DFT results

CrHf2CN2 [P-3m1] | r²SCAN | largest local moment: 2.37 Bohr magnetons | μ_0M_s: 0.00 T | spin polarization ratio at the Fermi energy (absolute value): 0.0 % | energy change from FM to the most stable non-FM ordering: -27 meV per magnetic atom
Rb2Fe(SO4)F2 [P21/m], double counting: following, kelvin: 600 | PBEsol+DMFT at 600 K, paramagnetic | gap in the paramagnetic DMFT spectral function: 4.9 eV | maximum persistent local magnetic moment along one axis in the paramagnetic state (DMFT): 3.9 Bohr magnetons | largest instantaneous local magnetic moment along one axis from DMFT: 3.92 Bohr magnetons
Sr4AuN2I [R-3m] | HSE | calculated direct gap Eg^dir: 1.36 eV
MgAlF5 [Immm], start: r²SCAN | GW (G0W0 from r2SCAN) | calculated band gap: 12.29 eV